DFT results

| Formula | Symmetry | Method | Highest spin moment of any atom [μ_B] |
|---|---|---|---|
| Cs$_2$KCr$_2$F$_9$ | P6$_3$/mmc | PBE+U | 2.890 |